First-principles data

| crystal | space group | system | method | remark | result |
|---|---|---|---|---|---|
| Ga3Al2PAs4 | R3m | - | SevenNet-l3i5 (machine-learned potential) | without LO-TO splitting | maximum zone-center phonon frequency (no LO-TO splitting) 412 cm^-1 |
| CdI2-type magnesium dibromide | P-3m1, no. 164 | atomically thin sheet, 1-layer slab | PBE+D3 | - | cleaving energy 0.26 J/m² |
| monoclinic Ga2AlInO6 | Cm, no. 8 | - | AM05 | - | formation energy -2.01 eV per atom |
| AlB2-type YB2 | P6/mmm | neutral Y vacancy, 24-atom cell | PBE | - | electronic DOS in a window of about ±0.4 eV centered on the Fermi energy 0.305 states/eV per atom |